hexagonal Sc$_6$RuBi$_2$ (P$\bar{6}$2m, #189) | r2SCAN | nearest neighbours (Sc–Ru): 2.69 Å | nearest neighbours (Sc–Bi): 3.06 Å
trigonal WMoTe$_2$Se$_2$ (P3m1, #156) | HSE06 | calculated least direct gap: 0.63 eV | calculated band gap with spin-orbit coupling: 0.33 eV | calculated least direct gap with spin-orbit coupling: 0.33 eV
tetragonal SrAg$_2$Sb$_2$ (P4/nmm, #129) | r2SCAN+rVV10 | shear modulus: 19.8 GPa | Young's modulus: 53.7 GPa | Poisson ratio: 0.35 | density: 7.06 g/cm³ | hydrostatic bulk modulus: 61.6 GPa | universal anisotropy index: 0.16
monoclinic TlBa$_2$(OH)$_7$ (C2/c, #15) | r2SCAN | mean electron mass: 0.54 m_e
tetragonal Ti$_5$NbAl$_4$ (P4/mmm, #123) | r2SCAN | colour CIELAB (L*): 80 | colour CIELAB (a*): 0.00 | colour CIELAB (b*): 3 | colour CIELAB (C*): 3
monoclinic K$_5$SbO$_5$ (C2, #5) | HSE06 | calculated least direct gap: 3.10 eV | calculated band gap with spin-orbit coupling: 2.86 eV | calculated least direct gap with spin-orbit coupling: 3.10 eV
tetragonal Rb$_5$AuO$_2$S (P4/mmm, #123) | r2SCAN+rVV10 | volume: 31 Å³/atom
monoclinic Mn$_3$O$_4$F$_2$ (C2/m, #12) | r2SCAN+U shifted to the HSE06 gap | refractive index at 589 nm (nearly perpendicular to the ab plane): 2.65 | refractive index at 589 nm (at 7° from a): 3.00 | refractive index at 589 nm (along b): 3.13
orthorhombic LaMgZn (Pmma, #51) | r2SCAN | resistivity times mean free path along worst axis: 23.0 ×10⁻¹⁶ Ω m²
orthorhombic LiHf(CO$_3$)(PO$_4$) (Pmn2$_1$, #31) | r2SCAN | mean electron mass: 6.60 m_e
orthorhombic Sr$_5$Sn$_2$Bi$_2$ (Cmce, #64) | r2SCAN+rVV10 | mean Bader basin volume (Sr): 22.6 Å³ | mean Bader basin volume (Sn): 50.8 Å³ | mean Bader basin volume (Bi): 59.0 Å³
triclinic C$_{36}$H$_{29}$N$_3$O$_8$ (P1, #1) | r2SCAN+rVV10 | mean Bader charge (C): 0.31 e | mean Bader charge (H): 0.07 e | mean Bader charge (O): -1.19 e | mean Bader charge (N): -1.27 e